Calculated properties

formula	system	method	remark	result
the gas-phase silylation Pt(CH3)3Cp + SiH4 → Pt(SiH3)(CH3)3 + CpH	-	PW6B95-D3(BJ)//ωB97X-D3(BJ)	not checked against measurements; a species has a lower, rearranged form	298 K reaction enthalpy 74.1 kJ/mol
gas-phase reaction HfCp2Cl2 + SiH(OSiH3)3 → Hf(Si(OSiH3)3)Cp2Cl + HCl	second reactant: a molecular model of a hydride; surface modeled: silica	ωB97M-V//ωB97X-D3(BJ)	not checked against measurements	298 K reaction enthalpy 150.4 kJ/mol; Gibbs free energy of reaction at 100 °C and 1 bar 168.6 kJ/mol; Gibbs free energy of reaction at 200 °C and 1 bar 173.9 kJ/mol; Gibbs free energy of reaction at 300 °C and 1 bar 179.1 kJ/mol; Gibbs free energy of reaction at 400 °C and 1 bar 184.3 kJ/mol
the gas-phase reaction SrCp2 + NH3 → SrCp(NH2) + CpH	-	CCSD(T)//PBE0-D3(BJ)	not checked against measurements	ΔH_298K for the reaction 157.6 kJ/mol
gas-phase reaction TaCl4(NiPr2) → TaCl4(NHiPr) + propene	-	r²SCAN-D4//PBE0-D3(BJ)	not checked against measurements	ΔH_298K for the reaction 66.2 kJ/mol
gas-phase reaction Zn(OMe)2 + NH3 → Zn(NH2)(OMe) + MeOH	-	r²SCAN-D4//PBE0-D3(BJ)	not checked against measurements	ΔH_298K for the reaction 12.8 kJ/mol
gas-phase reaction AlMe2(NHEt) → AlMe2(NH2) + C2H4	-	ωB97M-V//PBE0-D3(BJ)	not checked against measurements	ΔH_298K for the reaction 61.7 kJ/mol; reaction Gibbs free energy at 298 K and 1 bar 18 kJ/mol; reaction Gibbs free energy at 500 K and 1 bar -13 kJ/mol; reaction Gibbs free energy at 700 K and 1 bar -45 kJ/mol
gas-phase reaction Al(C2H5)2(dmap) → AlH(C2H5)(dmap) + C2H4	dmap: 1-dimethylamino-2-propoxide	ωB97M(2)//PBE0-D3(BJ)	the same calculation in ωB97M-V missed its lab check	ΔH_298K of reaction 118.3 kJ/mol
the gas-phase reaction AlH(CH3)F → Al(CH3)F + H	-	ωB97M(2)//PBE0-D3(BJ)	not checked against measurements	ΔH_298K of reaction 355.5 kJ/mol
gas-phase reaction Al(CH3CH(CH3)O)Cl2 → Al(CH3)Cl2 + CH3CHO	-	optB88-vdW//PBE0-D3(BJ)	not checked against measurements	ΔH_298K of reaction 148.9 kJ/mol
gas-phase reaction Ir(hfac)(CO)2 → Ir(CF3)(CO)2 + CF3C(O)CHCO	hfac: hexafluoroacetylacetonate	optB88-vdW//PBE0-D3(BJ)	not checked against measurements	ΔH_298K of reaction 262.7 kJ/mol
gas-phase protolysis Ru(EtCp)(dmpd) + HI → Ru(EtCp)I + Hdmpd	Hdmpd: 2,4-dimethyl-1,3-pentadiene, dmpd: 2,4-dimethylpentadienyl	PBE0-D3(BJ)//ωB97X-D3(BJ)	the same calculation in ωB97M-V missed its lab check on transition metals' reaction enthalpies	298 K reaction enthalpy 86.3 kJ/mol
gas-phase reaction Ti(CH3CH(CH3)O)4 → TiH(CH3CH(CH3)O)3 + CH3C(CH3)O	-	r²SCAN-D4//PBE0-D3(BJ)	not checked against measurements	ΔH_298K of reaction 206.2 kJ/mol
the gas-phase reaction Si3H8 → SiH(SiH3) + SiH4	-	CCSD(T)//PBE0-D3(BJ)	-	ΔH_298K for the reaction 224.1 kJ/mol
gas-phase reaction Si(CH3)3(OC(CF3)(CHC(CF3)(O))) → Si(CH3)2(OC(CF3)(CHC(CF3)(O))) + CH3	-	rev-vdW-DF2//PBE0-D3(BJ)	-	ΔH_298K of reaction 146.7 kJ/mol
gas-phase reaction Sn(NEt2)4 + NH3 → Sn(NH2)(NEt2)3 + HNEt2	-	PBE0-D3(BJ)	not checked against measurements	ΔH_298K for the reaction -4.9 kJ/mol; ΔrS(298 K, 1 bar) 54 J/(mol K)
gas-phase reaction CH3CH(CH3)NCHCHNH → CH3CHNCHCHNH + CH3	-	r²SCAN+rVV10//PBE0-D3(BJ)	-	ΔH_298K of reaction 253.8 kJ/mol
the gas-phase ligand exchange Nb(N(CH3)2)5 + AlH3 → NbH(N(CH3)2)4 + AlH2(N(CH3)2)	-	PBE0-D3(BJ)//ωB97X-D3(BJ)	not checked against measurements	298 K reaction enthalpy -42.8 kJ/mol
the gas-phase ligand exchange PtCl2(CO)2 + BH3 → PtHCl(CO)2 + BH2Cl	-	PW6B95-D3(BJ)//ωB97X-D3(BJ)	not checked against measurements	298 K reaction enthalpy -76.8 kJ/mol
gas-phase reaction GeH3(OH) → GeH2 + H2O	-	ωB97M(2)//PBE0-D3(BJ)	not checked against measurements	ΔH_298K for the reaction 169.9 kJ/mol
gas-phase reaction CoCp(CO) + cyclo[NHSiH2NHSiH2] → CoH(cyclo[NSiH2NHSiH2])Cp(CO)	second reactant: a molecular model of a silazane ring of two Si; surface modeled: silicon nitride	r²SCAN-D4//ωB97X-D3(BJ)	not checked against measurements; a structure keeps a stray imaginary mode	298 K reaction enthalpy -5.7 kJ/mol
gas-phase reaction RuH2(PF3)4 → RuH2(PF3)3 + PF3	-	RPBE//PBE0-D3(BJ)	the same calculation in ωB97M-V missed its lab check	ΔH_298K of reaction 124.0 kJ/mol
gas-phase reaction Si(CH3)3(N(CH3)2) + SiCl(OSiH3)3 → SiCl(CH3)3 + Si(OSiH3)3(N(CH3)2)	second reactant: a molecular model of a chloride; surface modeled: silica	ωB97M-V//ωB97X-D3(BJ)	not checked against measurements	298 K reaction enthalpy -30.4 kJ/mol; Gibbs free energy of reaction at 100 °C and 1 bar -23.4 kJ/mol; Gibbs free energy of reaction at 200 °C and 1 bar -22.1 kJ/mol; Gibbs free energy of reaction at 300 °C and 1 bar -20.8 kJ/mol; Gibbs free energy of reaction at 400 °C and 1 bar -19.7 kJ/mol
gas-phase reaction Ni(CH2CHCH2)2 → NiH(CH2CHCH2) + CH2CCH2	-	rev-vdW-DF2//PBE0-D3(BJ)	not checked against measurements	ΔH_298K of reaction 296.9 kJ/mol
gas-phase addition of SiH2Cl2 to MoO2Cl2 to form MoO(SiH2ClO)Cl3	-	PBE0-D3(BJ)//ωB97X-D3(BJ)	not checked against measurements	298 K reaction enthalpy -19.8 kJ/mol
gas-phase reaction ZnH(tBu) → Zn + isobutane	-	r²SCAN-D4//PBE0-D3(BJ)	not checked against measurements	ΔH_298K for the reaction -42.2 kJ/mol
gas-phase reaction Hf(NMe2)3(StBu) → Hf(NMe2)3(SH) + Me2C=CH2	-	ωB97M-V//PBE0-D3(BJ)	not checked against measurements	ΔH_298K for the reaction 64.2 kJ/mol; reaction Gibbs free energy at 298 K and 1 bar 5 kJ/mol; reaction Gibbs free energy at 500 K and 1 bar -37 kJ/mol; reaction Gibbs free energy at 700 K and 1 bar -79 kJ/mol
gas-phase reaction AlH2(CF3) → AlH + CHF3	-	r²SCAN-D4//PBE0-D3(BJ)	not checked against measurements	ΔH_298K for the reaction 112.1 kJ/mol
gas-phase reaction Si(CH3)3(N(C(CH3)(NCH3))(CH3)) → CH3NC(CH3)NCH2 + SiH(CH3)3	-	optB88-vdW//PBE0-D3(BJ)	not checked against measurements	ΔH_298K of reaction 164.4 kJ/mol
gas-phase reaction Rh(EtCp)(chd) → Rh(EtCp) + chd	chd: 1,3-cyclohexadiene	PBE0-D3(BJ)	not checked against measurements	ΔH_298K of reaction 331.6 kJ/mol; entropy change of the reaction at 298 K and 1 bar 220 J/(mol K)
the gas-phase reaction InMe2(iPr) → InHMe2 + propene	-	PBE0-D3(BJ)	not checked against measurements	ΔH_298K for the reaction 89.4 kJ/mol; ΔrS(298 K, 1 bar) 148 J/(mol K)
gas-phase reaction HfCl3(NHiPr) → HfCl3(NH2) + propene	-	ωB97M(2)//PBE0-D3(BJ)	not checked against measurements	ΔH_298K for the reaction 80.9 kJ/mol
the gas-phase reaction SnH3Et → SnH2 + C2H6	-	ωB97M(2)//PBE0-D3(BJ)	not checked against measurements	ΔH_298K for the reaction 54.9 kJ/mol